Calculated properties

Ga2GeTe2 [P-3m1] by r2SCAN+rVV10 => density 5.40 g/cm³, energy above competing phases 3 meV/atom, cohesive energy 3.36 eV/atom